1. rhombohedral MgSc4PdCu2 [R-3m], Ni substitutional on Pd (NiPd), substitution level 1/4: GGA-PBEsol mean density of states in a window of roughly ±0.4 eV centred on E_F 0.849 states/eV per atom
2. trigonal Sc6Sn2O [P-3m1], (0001) facet, t_film = 20.4 Å: MACE-MPA-0 (machine-learned potential) γ_surf 1.1 J/m2
3. hexagonal MgYAg [P-62m]: LAK (remark: doubtful: it includes the strain energy of another functional's geometry) enthalpy of formation -0.2 eV/atom
4. Ta5Mo2 [C2/m], (001) surface, 21.5 Å film: HSE (remark: doubtful: it includes the strain energy of another functional's geometry) γ_surf 3.2 J/m2
5. trigonal Mg7In2 [P-31m], neutral H at an interstitial site (H_i), 27 atoms/cell: r²SCAN mean density of states in a window of roughly ±0.4 eV centred on E_F 0.366 states/eV per atom
6. CuAgIn4Sb2Se4 [C222]: GGA-PBEsol volume 29 Å³/atom
7. monoclinic H4MnO2Br2 [C2/m]: optB88-vdW (remark: not the ground state) max. atomic spin moment m_s 4.493 μB
8. cubic W4AlSe8 [F-43m]: mBEEF mean density of states in a window of roughly ±0.4 eV centred on E_F 0.570 states/eV per atom
9. orthorhombic Ba2Pt3Ga [Pmm2], neutral Ba vacancy (VBa) (next to 4 Ga and 8 Pt), 24-atom supercell, referenced to the pure elements: DFT-LDA (remark: doubtful: it includes the strain energy of another functional's geometry) ΔE_f 4.6 eV
10. monoclinic Mg2LaPt2 [P2/m], Sn substitutional on Mg (SnMg), substitution level 1/12: r2SCAN+SOC mean density of states in a window of roughly ±0.4 eV centred on E_F 0.508 states/eV per atom
11. LiCaSb [Pnma], (001) surface, 16.4 Å film: HSE theoretical energy gap 1.2 eV
12. monoclinic HfTaSe2Te2 [Cm], sheet, 2L: HSE06+D3(BJ) (remark: doubtful) E_vac − E_F 4.5 eV
13. GaAl3N3Sb, sheet: r2SCAN+D4 (remark: doubtful) E_vac − E_F 4.6 eV
14. ThZr2O6 [C2/m]: r²SCAN ε_∞ (isotropic average) 4.166, zero-frequency electronic refractive index (directional average) 2.041
15. orthorhombic SrPtZn [Pnma], Ga substitutional on Pt (GaPt), substitution level 1/8: r2SCAN+SOC mean density of states in a window of roughly ±0.4 eV centred on E_F 0.423 states/eV per atom
16. Cd3Hg2STe4 [P1], In substituting for Cd (next to 4 Te), 1 in 9: HSE (remark: doubtful) energy of substitution 0.9 eV
17. monoclinic K2YScTe4 [P2/m], I substitutional on Te (ITe) (next to 3 K, 1 Sc and 2 Y), substitution level 1/16: GGA-PBEsol energy of substitution 0.0 eV
18. rhombohedral PdNiCu2 [R-3m], (10-10) facet, t_film = 4.5 Å: WC (remark: doubtful) E_vac − E_F 4.8 eV
19. rhombohedral AlMgZnSbO6 [R3]: DFT-LDA (remark: doubtful: it includes the strain energy of another functional's geometry) AlZn2SbO6–AlMg2SbO6 mixing energy (R3 endmembers as reference) 3.538 meV per atom
20. monoclinic MnReFe4Al6 [C2/m]: PBEsol+DMFT theoretical energy gap 0.0 eV
21. monoclinic PbMn2Br6 [C2/m]: HSE06+D3(BJ) effective mass of electrons 0.77 mₑ
22. monoclinic Y4Ir4Ga [C2/m], neutral native Ir interstitial (Ir_i), 27 atoms/cell: GGA-PBEsol mean density of states in a window of roughly ±0.4 eV centred on E_F 0.575 states/eV per atom
23. orthorhombic Pb8Se5STe2 [F222]: r²SCAN (remark: doubtful) m_h* (harmonic average over directions) 0.127 mₑ
24. rhombohedral Sr2AuO2Cl [R-3m]: HSE volume 22 Å³/atom